Calculated properties

compound; symmetry; system; method; remark; result
dissociation of adsorbed CH2CH to adsorbed CH2 and CH on Si-terminated TiSi(210) (lattice constants b < c < a); -; -; RPBE//rev-vdW-DF2; not checked against measurements; reaction energy (each species adsorbed separately) 0.26 eV
SiO2 on Si(001) under 1.5% biaxial tension; -; "Si atom (bonded to 2 O at 1.65 Å and 2 Si at 2.31 to 2.37 Å; 0.6 Å into the amorphous SiO2 from the interface) in a stack"; HSE06 ΔSCF; "atoms' shifts narrowly missed their lab check; one small model of the interface; the frozen core made Si's shifts 12% too large in test molecules; includes this model's interface dipole"; core-level Si 2p binding-energy shift (relative to the mean line inside the Si) 1.75 eV
gas-phase dissociative electron attachment e⁻ + EtPO3H2 → CH2P(O)(OH)2 + CH3⁻; -; parent molecule: ethylphosphonic acid; CCSD(T)//ωB97X-D3(BJ); not checked against measurements; thermochemical threshold energy at 0 K 3.78 eV
alpha-quartz SiO2; -; Mg-vacancy pair (Mg_Si–Vac_O), charge 0, atom: O with 3 Si at 1.77 to 1.82 Å, 1.8 Å from the defect; r2SCAN; -; "Bader charge of O (ground state) -1.66 e; change in the Bader charge of O (from the perfect crystal) -0.04 e"
Al1 Mo3; No. 223; Cl_i diffusion, P_HCl = P_H2 = 1 bar, hypothetical dilute solution with compound formation suppressed; RPBE + harmonic transition-state theory on rescaled r²SCAN geometries and vibrations; not checked against measurements; "log10 of the permeability in atoms/(m s) (100 °C) -86.5; log10 of the permeability in atoms/(m s) (400 °C) -40.3; log10 of the permeability in atoms/(m s) (800 °C) -18.9"
one silver atom replacing a host atom in the outermost atomic plane of the stepped (321) face of molybdenum; -; -; rev-vdW-DF2; -; "height of Ag above the clean surface's top atoms 0.33 Å; displacement of Ag from the lattice site 0.35 Å; distance from Ag to the nearest Mo 2.81 Å; Bader charge of Ag -0.47 e; largest displacement of a host atom 0.15 Å"
(0001) surface of GaN, three quarters of its topmost gallium atoms capped by OH and the remainder by H2O, after exchanging 2.9 OH per square nanometer for fluorine; -; surface unit cell of 1.05 nm²; HSE06//r²SCAN+rVV10; "the polar slab has an unscreened field; the starting surface has a lower form"; shift of the vacuum level from the unmodified surface (against the potential deep in the slab) 0.45 eV
bare a-InGaZnO4; -; Cl atom (bonded to Zn, and to In of the surface) of intact adsorbed ZnCl2, adsorption density 0.86 nm⁻²; r²SCAN+rVV10; one small patch, and a learned potential made the glass; "bond length Cl-Zn 2.38 Å; bond length Cl-In (to the surface) 2.61 Å; height above the adsorbate-free surface's top heavy atom 0.4 Å"
Σ37 (743)[-111] symmetric tilt grain boundary in CsCl-type RhAl; -; -; r²SCAN + Landauer transport; "this method missed its lab check on pure metals' clean boundaries; may depend on the cell's size; may not be converged"; "specific resistance 2.88 fΩ m²; mean electron reflection probability 55.1 %; Landauer conductance per area 0.1914 ×10¹⁵ S/m²"
Sr4Ti3O10 member of the Ruddlesden-Popper homologous series; -; epitaxial (001) film, +0.5% in-plane biaxial strain, I4/mmm symmetry; r²SCAN+rVV10; not checked against measurements; "mean bond length of Sr 2.710 Å; shortest bond of Sr 2.470 Å; effective coordination number of Sr 10.3; largest displacement of Sr from its ideal site 0.02 Å; mean bond length of Ti 1.955 Å; shortest bond of Ti 1.939 Å"
insertion channel of the gas-phase SiH2 + VCl4 reaction leading to V(SiH2Cl)Cl3; -; -; CCSD(T)//ωB97X-D3(BJ); the same calculation in ωB97M-V missed its lab check on transition metals' reaction enthalpies; reaction enthalpy at 298 K -210.8 kJ/mol
HfZrO4; Cmmm; Cr on Hf's site; DD-RSH-CAM; this method missed its lab check; "highest stable charge 2 e; lowest stable charge -2 e"